Calculated properties

When crystalline germanium (Fd-3m) doped to 1.4×10²¹ cm⁻³ with substitutional sulfur (3.12 atomic percent) (periodic charge-neutral doping, pristine r2SCAN lattice constants, SOC not included, using the L-valley conduction band edge) is calculated with LAK on r2SCAN geometries (remark: not checked against measurements; its carriers are neither clearly free nor bound), the height of the zone-center valley above the bottom of the conduction band in the pure host is 0.032 eV and the energy of the Δ valley (0.81 of the way from Γ to X) above the conduction band minimum in the undoped host is 0.301 eV.
We ran TASK on r2SCAN geometries on GaAlAs2 (P-4m2) with C on 3.12% of the Al sites (3.4×10²⁰ cm⁻³) (ordered alloy, periodic array of neutral dopants, at the undoped r2SCAN lattice, no spin-orbit coupling) (remark: not checked against measurements) and found that its height of the zone-center valley above the bottom of the conduction band in the pure host is 0.161 eV, its doping-induced shift of the Γ valley relative to the conduction band edge is 0.094 eV, its EC at 0.94 of ΓM minus E_CBM (undoped host) is 0.354 eV and its change on doping in the energy of the conduction valley at 0.94 of the way from Γ to M relative to the band edge is 0.019 eV.
When GaAlAs2:C (P-4m2, 12.5% of Ga sites, [C] = 1.4×10²¹ cm⁻³) (atomically ordered alloy, neutral dopants on a regular lattice, r2SCAN cell of the dopant-free crystal, SOC off) is calculated with LAK on r2SCAN geometries (remark: not checked against measurements; its carriers are neither clearly free nor bound), the height of the zone-center valley above the bottom of the conduction band in the pure host is 0.142 eV and the EC at 0.94 of ΓM minus E_CBM (undoped host) is 0.247 eV.